Calculated properties

Q: What does MS2 give for a 2D form of WRe3S4Se4?
A: The mean density of states in a window of roughly ±0.2 eV centred on E_F is 0.322 states/eV per atom.